Simulation summary

When the band of the bend of OH bonded to Ru and Si (mixed with the bend of CH bonded to two C and Ru; one mode per cell) at the reacting site after the step Ru(chd)(CO)3 → Ru(chd)(CO)2* + CO (chd = 1,3-cyclohexadiene) on hydroxylated α-cristobalite SiO$_2$(101) (single silanols, 4.9 OH/nm²) (cell covering 1.6 square nanometres) is calculated with r2SCAN+rVV10 (remark: not checked against measurements; the product may have lower forms), the infrared intensity (per cell, field normal to the surface) is 48 km/mol.
When near-interface Si_In plus H in an a-HfO$_2$/a-In$_2$O$_3$ stack (3.1 Å from interface 1 on the amorphous In$_2$O$_3$ side) is calculated with HSE06 (remark: one site in one model; includes a wider rearrangement of the stack; its depth differs with its charge; not checked against measurements), the binding energy (positive if bound) relative to a free H atom (Fermi level at the VBM of amorphous In2O3) is 5.61 eV and the binding energy (positive if bound) relative to a free H atom (Fermi level at mid-gap of amorphous In2O3) is 4.59 eV.
We ran PBEsol on rescaled r2SCAN geometries on a suspended (001)-oriented film, 2.86 nm in thickness, of Al3 Ru2 (I4/mmm, No. 139) (20-atomic-layer slab, both surfaces Al-terminated, unrelaxed spacing of 1.26 Å to the subsurface Ru layer, T = 300 K, transport along [010]) (remark: not checked against measurements) and found that its ballistic conductance per width is 18.0 G₀/nm, its ballistic conductance per cross-sectional area is 0.490 ×10¹⁵ S/m², its ratio to the bulk's ballistic conductance per area is 0.994 and its ratio to the bulk's conductivity (at the same constant relaxation time) is 1.01.
When interstitial N next to a vacancy of Al in IrAl (Pm-3m) is calculated with r2SCAN (remark: only metastable, as the same atoms are lower as a pair), the relaxation volume (216-site supercell) is 0.3 Å³, the distance from the defect atom to the nearest Al atom is 1.80 Å, the distance from the N defect atom to the center of the vacant site is 1.44 Å and the Bader charge of the N defect atom is -1.41 e.
When an O atom (bonded to 3 In and 1 Zn; 3.69 Å from the defect) at interstitial H (charge +1; as a hydroxyl; nearest metals In at 2.6 Å, In at 2.6 Å, In at 2.8 Å, Zn at 2.9 Å and Zn at 3.1 Å) in amorphous In-Zn oxide (In:Zn = 1:1) is calculated with LAK on r2SCAN geometries (remark: such values missed their lab check; a learned potential made the glass), the quadrupole coupling C_Q of ¹⁷O is -2.90 MHz.
When the elementary step OH* → H* + O* on the Si-terminated Mo$_3$Si(110) surface bearing 17.7 pre-adsorbed Si per nm² (1.35 nm² of surface per periodic cell) is calculated with optB88-vdW//rev-vdW-DF2 (remark: the same calculation in rev-vdW-DF2 missed its lab check on clean surfaces' barriers; the surface itself rearranges; the layer rearranges into a lower form than its reference; the search may have missed a lower arrangement of the layer; the barrier may be too low, as DFT didn't follow the whole path), the reverse activation barrier from the separately adsorbed products is 1.67 eV.
When an ordered monolayer of the carboxylic acid C13H26O2 (R-COOH → RCOO* + H*, R = dodecyl, H* on a surface anion) on unfunctionalized MgO(100) (3.79 molecules/nm², 1 per cell) is calculated with rev-vdW-DF2 (remark: this kind of calculation missed its lab check), the monolayer thickness (from the uncoated surface's top atom to the molecules', not counting H) is 12.9 Å.
We ran transition-state theory on PBEsol with r2SCAN+rVV10's prefactor on an individual Pt adatom at the Al(111) B-step with triangular microfacets (remark: the same calculation in r2SCAN+rVV10 missed its lab check on barriers; the adatom is metastable, as it's lower once it enters or rearranges the surface; the prefactor is assumed, and may be tenfold off) and found that its rate per path of hopping on the terrace (25 °C) is 9.7e+09 s⁻¹, its rate per path of hopping on the terrace (100 °C) is 2.9e+10 s⁻¹ and its rate per path of hopping on the terrace (250 °C) is 9.9e+10 s⁻¹.
We ran RPBE on S at a Co site of the [001] Σ5 (310) symmetric tilt grain boundary in C1 (CaF2-type) CoSi$_2$ (one solute per 0.89 nm² of boundary area) (remark: not checked against measurements; a lower, rearranged form isn't counted) and found that its segregation energy from a substitutional site in bulk CoSi2 (negative if bound) (most stable site) is -0.33 eV.
We ran r2SCAN+rVV10//rev-vdW-DF2 on NiCl adsorbed at 5.7 I nm⁻² precoverage on the Ni-terminated δ-Ni$_2$Si(100) surface (axes b<a<c) (1.05 nm² of surface per periodic cell) (remark: the same calculation in rev-vdW-DF2 missed its lab check on clean surfaces) and found that its formation energy (against Ni(s), HCl(g) and H2(g)) is -1.65 eV and its change in adsorption energy from the clean surface (positive if weaker) is -0.20 eV.
When Si–O bond cleavage in Si(OSiH$_3$)$_2$(OH)-OH (a cluster model of SiO$_2$) by H$_2$F$_3$⁻ in aqueous solution (extra explicit waters: 3, etchant: 1 M, mechanism: associative) is calculated with ωB97M-V/SMD//B3LYP-D4 (remark: this method missed its lab check), the Gibbs energy of the reactant complex relative to the separated reactants (25 °C) is 12.6 kJ/mol, the Gibbs energy of the first transition state relative to the separated reactants (Si-F forms and H transfer, 25 °C) is 46.3 kJ/mol, the Gibbs energy of the intermediate relative to the separated reactants (adduct, 25 °C) is 21.1 kJ/mol, the Gibbs energy of the second transition state relative to the separated reactants (Si-O breaks, 25 °C) is 24.3 kJ/mol and the Gibbs energy of the product complex relative to the separated reactants (25 °C) is 6.2 kJ/mol.
When a tantalum-on-hafnium substitution next to a zirconium-on-hafnium substitution in Hf1 O2 (Pca2$_1$, No. 29) (charge -1, spin 1, about C1 symmetry, nucleus: Zr with 7 O at 2.06 to 2.32 Å, part of the defect, 3.34 Å from the atom with the most spin) is calculated with r2SCAN on HSE06 geometries (remark: the electron may be partly the host's own), the net spin on the atom (in its Voronoi cell) is 0.069 electrons.
When the reaction Rh(CH2CHCH2)(CO)2* → Rh(CH2CCH2)(CO)2* + H* on Si-terminated MnP-type RhSi(011) (axes b < a < c) precovered with 3.8 N(CH3)2 per nm² (1.58 nm² of surface per periodic cell) is calculated with harmonic transition-state theory on RPBE//rev-vdW-DF2 (remark: the barrier may be too low, as DFT didn't follow the whole path; may be too fast, as any rise to the separated fragments isn't counted; the reactant is unbound in this method, so this means little), the log10 of the forward rate constant in s⁻¹ (200 °C) is -1.6, the log10 of the forward rate constant in s⁻¹ (300 °C) is 1.1 and the log10 of the forward rate constant in s⁻¹ (400 °C) is 3.0.
We ran HSE06 ΔSCF on r2SCAN+rVV10 geometries on a C atom (in C5HF6O2; bonded to H and 2 C) of reacted hexafluoroacetylacetone (enol) (split into C5HF6O2 (on Y) and H (on O)) on fluorinated bixbyite Y2O3(111), with 3.1 bridging F per nm² (coverage 0.52 per nm²) (remark: its lab check passed, but had no case like this; other products may be lower; less sure, as electrons probably drifted into a level that the hole pulls down) and found that its core-level C 1s binding energy (from the vacuum level of the adsorbate-free surface, calibrated to one measured line) is 289.99 eV.
We ran r2SCAN ΔSCF on a Zn atom (with a share of the trapped electrons; neighbours O at 1.92, 2.06 and 2.10 Å; nearest metal Zn at 2.40 Å; 2.42 Å from the defect) at an O vacancy holding one H (charge -1; as H on metal; the missing O was bonded to 2 Ga and 2 Zn; nearest metals Ga at 1.7 Å, Zn at 2.1 Å, Ga at 2.3 Å, Zn at 2.4 Å and Zn at 2.8 Å) in non-crystalline Ga-Zn oxide of metal composition Ga:Zn = 1:1 (remark: not checked against measurements; a learned potential made the glass; it may ionize in a larger cell; metals trap two of the electrons; without the cell's charged background, about 0.2 eV higher per unit of positive charge) and found that its core-level Zn 2p binding-energy shift (relative to its element's mean in the defect-free film) is -0.63 eV.
When outward diffusion of C at the ferromagnetic Co(0001) surface (2.1 C/nm², most stable site at 2.15–4.3 Å depth → most stable site at depth ≤ 2.15 Å) is calculated with r2SCAN+rVV10 + harmonic transition-state theory on rescaled rev-vdW-DF2 geometries and vibrations (remark: the same calculation in rev-vdW-DF2 missed its lab check; a lower route may have been missed), the log10 of the rate constant in s⁻¹ (200 °C) is -8.7, the log10 of the rate constant in s⁻¹ (300 °C) is -4.9 and the log10 of the rate constant in s⁻¹ (400 °C) is -2.2.
When a carbon-on-aluminum substitution next to a germanium-on-aluminum substitution in alpha-Al$_2$O$_3$ (R$\bar{3}$c, No. 167) (ground-state structure at each charge state q) is calculated with HSE06 (remark: the supercell may bias an open shell's anisotropy; a charge isn't stable at this strain; not checked against measurements), the transition level above the valence band top at +2% biaxial strain in the (001) plane (+2/+1) is 4.440 eV.
We ran r2SCAN with half a core hole on an O atom (neighbours Zn at 1.89 Å (which has 3 O), Zn at 1.96 Å (4 O), Zn at 2.00 Å (4 O), Zn at 2.04 Å (4 O); 2.74 Å from the defect) at an O vacancy (charge +2; the missing O was bonded to 1 In and 3 Zn; nearest metals Zn at 2.0 Å, Zn at 2.5 Å, In at 2.5 Å, Zn at 2.9 Å and Zn at 3.2 Å) in low-density amorphous InGaZnO$_4$ (4.75 g/cm³) (broadening width 1 eV, energies corrected to reproduce the experimental peak in ZnO) (remark: not checked against measurements; a learned potential made the glass) and found that its peak cross-section of the O K-edge absorption (1st of 3 peaks) is 0.92 Mb, its peak cross-section of the O K-edge absorption (2nd of 3 peaks) is 1.11 Mb and its peak cross-section of the O K-edge absorption (3rd of 3 peaks) is 0.48 Mb.
We ran PBEsol on Zn-doped antipolar orthorhombic Pbca Hf$_{0.5}$Zr$_{0.5}$O$_2$ with 3.12% Zn on the cation sites and 1.56% charge-compensating O vacancies on the O sites (ε$_{xx}$ = ε$_{yy}$ = -2% referred to the polar phase's (111) plane, this phase's own lowest-energy orientation, one SQS realization, Zr$_{16}$Hf$_{15}$ZnO$_{63}$) (remark: not checked against measurements) and found that its shortest edge of the pseudocubic cell is 4.980 Å, its middle edge of the pseudocubic cell is 5.039 Å and its longest edge of the pseudocubic cell is 5.195 Å.
When the gas-phase dissociative ionization e⁻ + Ta(NtBu)Br → TaBr + NtBu⁺ (rearranged) + 2 e⁻ is calculated with CCSD(T)//ωB97X-D3(BJ) (remark: not checked against measurements; includes a large, rough spin-orbit shift; a ground state's spin is unsure), the thermochemical threshold energy at 0 K is 12.27 eV.
When the etch step NF3(g) → 2 F (each on 1 Sn) + NF (on 1 O) (NF3 breaking its N-F bond) on rutile-structured SnO$_2$ (110) surface without adsorbates (computational cell spanning 1.29 nm² in the surface plane) is calculated with rev-vdW-DF2//r2SCAN+rVV10 (remark: not checked against measurements; sensitive to the slab's thickness), the activation barrier (from the adsorbed state) is 0.07 eV, the transition-state energy (relative to the separated reactants) is -0.27 eV, the reverse barrier is 2.97 eV and the overall barrier (largest rise from any state to a later one) is 0.07 eV.
When one triplet O2 molecule in amorphous Ta3N5 (at one cell's lowest site, centred 2.27 Å from the nearest atom of the undisturbed glass, closest contact O to Ta 2.28 Å) is calculated with r2SCAN+rVV10 (remark: not checked against measurements; a learned potential made the glass; the search can miss sites where the gas takes an electron or reacts; for the intact gas, which may also react with the glass; the gas is partly an ion, which semilocal DFT favours; some of the gas's spin passes to the glass), the solution energy (from the free gas, negative if bound) is 0.68 eV and the zero-point correction to the solution energy is 0.06 eV.
We ran HSE06 on r2SCAN geometries on an O atom (bonded to 3 In and 1 Ga; 3.12 Å from the defect) at an O vacancy holding one H (charge -1; as H on metal; the missing O was bonded to 3 In and 1 Ga; nearest metals Ga at 1.8 Å, In at 2.2 Å, In at 2.4 Å, In at 2.5 Å and Ga at 3.4 Å) in non-crystalline In–Ga–Zn oxide with [In]:[Ga]:[Zn] = 2:1:2 (remark: such values missed their lab check; a learned potential made the glass; it may ionize in a larger cell; metals trap two of the electrons, and in HSE06 such forms are almost never as stable as charge +1) and found that its quadrupole coupling C_Q of ¹⁷O is -2.13 MHz.
When a Cl atom (bonded to Ta) of intact adsorbed TaCl5 on pristine Ru(0001) (areal coverage of 0.99 per square nanometer) is calculated with r2SCAN ΔSCF on r2SCAN+rVV10 geometries (remark: not checked against measurements), the initial-state part of the Cl 2p3/2 shift (relative to Cl bonded to Ta in gaseous TaCl5, a mean over 5 such atoms, after adding the adsorbate-free surface's work function) is -1.22 eV.
When an O atom (of a hydroxyl; neighbours In at 2.28 Å (which has 7 O), In at 2.35 Å (6 O), In at 2.58 Å (4 O); H at 0.967 Å; 0.97 Å from the defect) at interstitial H (charge -1; as a hydroxyl; nearest metals In at 2.6 Å, In at 2.7 Å, In at 2.7 Å, In at 2.9 Å and In at 2.9 Å) in non-crystalline In$_2$O$_3$ is calculated with LAK on r2SCAN geometries (remark: such values missed their lab check; a learned potential made the glass; metals trap two of the electrons, and in HSE06 such forms are almost never as stable as charge +1; includes a lasting rearrangement of the glass), the quadrupole coupling C_Q of ¹⁷O is -7.12 MHz and the field-gradient asymmetry η is 0.40.
We ran r2SCAN on an H atom (of a hydroxyl; nearest O at 0.980 and 2.06 Å; its O has Ga at 1.96 Å (which has 4 O), Zn at 2.07 Å (4 O), Ga at 2.09 Å (4 O)) at interstitial H (charge -1; as a hydroxyl; nearest metals Ga at 2.3 Å, Ga at 2.6 Å, Zn at 2.6 Å, Ga at 2.7 Å and In at 2.9 Å) in non-crystalline In–Ga–Zn oxide with [In]:[Ga]:[Zn] = 3:2:1 (remark: such values missed their lab check, which had only other elements; a learned potential made the glass; it may ionize in a larger cell; metals trap two of the electrons, and in HSE06 such forms are almost never as stable as charge +1) and found that its quadrupole coupling C_Q of ²H is 0.251 MHz and its field-gradient asymmetry η is 0.05.
We ran r2SCAN on monoclinic ZrO$_2$, space group P21/c, doped with europium (12.5% of cation sites) and containing 3.12% compensating oxygen vacancies (σ = 0, single SQS configuration, Zr$_{28}$Eu$_4$O$_{62}$) and found that its mean static permittivity (at fixed strain) is 20.2, its lowest principal static permittivity (at fixed strain) is 17.3, its middle principal static permittivity (at fixed strain) is 20.9 and its highest principal static permittivity (at fixed strain) is 22.5.
We ran RPBE//rev-vdW-DF2 on N$_2$H$_4$* dissociation to NH$_2$NH* and H* on the PhEt-covered Mo(321) surface (1.2 PhEt/nm²) (1.67 nm² cell, PhEt: ethylbenzene) (remark: the clean surface's cell may differ in width) and found that its energy of the transition state less that on the clean surface, both relative to the gas is 0.13 eV.
We ran HISS on an O vacancy near the interface of orthorhombic HfO2(100) on amorphous SiO2 (5.8 Å into the orthorhombic HfO2 from interface 1, at a site bonded to 3 Hf) (remark: one site in one model; shallow levels aren't counted) and found that its stable charge with the Fermi level at the VBM of orthorhombic HfO2 is 2 e and its stable charge with the Fermi level at the CBM of orthorhombic HfO2 is -2 e.
We ran r2SCAN on Pd on W's site in W2N (I41/amd) and found that its Bader charge of Pd is -0.37 e, its magnetic moment of Pd is 0 μB, its relaxation volume is 3.4 Å³, its shortest Pd-N distance is 2.35 Å and its shortest Pd-W distance is 2.62 Å.
When interstitial cobalt in ordered Hf$_{0.5}$Zr$_{0.5}$O$_2$ (P2$_1$, No. 4) (alloy with an ordered atomic arrangement) is calculated with r2SCAN, the Bader charge of the Co atom (defect charge +3) is 1.35 e, the Bader charge of the Co atom (defect charge +1) is 0.81 e, the Bader charge of the Co atom (defect charge 0) is 0.47 e, the Bader charge of the Co atom (defect charge -1) is 0.12 e and the Bader charge of the Co atom (defect charge -3) is -0.39 e.
When interstitial H in amorphous In-Si-Zn oxide (In:Si:Zn = 3:1:2) (145-atom sample no. 4) is calculated with HSE06 (relaxed in HSE06) (remark: a learned potential made the glass; the activation energy is too high, to judge by measurements on In-Ga-Zn oxides), the long-range migration barrier from the deepest site (charge +1) is 1.16 eV.